Computed values

GaRhRuHf (space group F-43m) was studied in r2SCAN, where its volume equals 15.1 Å³/atom. SnTi4N2Se (space group P-6m2) was studied in r2SCAN, where its absorption of a small sphere in water (400 to 700 nm) equals 17 μm²/μm³ and its absorption of a small sphere in water (700 to 1350 nm) equals 5.7 μm²/μm³. Y4ScSe5 (space group I4/m) was studied in r2SCAN, where its absorption of a small sphere in water (400 to 700 nm) equals 51 μm²/μm³ and its absorption of a small sphere in water (700 to 1350 nm) equals 6.1 μm²/μm³. Rh2ScY (space group P4/mmm) was studied in r2SCAN, where its absorption of a small sphere in water (400 to 700 nm) equals 23 μm²/μm³ and its absorption of a small sphere in water (700 to 1350 nm) equals 5.9 μm²/μm³.